Calculations on the decomposition of surface-bound RhCl(PF3)2 to surface-bound Rh(PF3)2 and Cl on Rh(211) with 5.6 coadsorbed Al atoms per nm² (1.78 nm² cell) with r2SCAN+rVV10//rev-vdW-DF2 (remark: the same calculation in rev-vdW-DF2 missed its lab check on clean surfaces' barriers; the slab's lower magnetic state isn't used) yield a transition-state energy referenced to the vapour-phase reactant of -4.24 eV.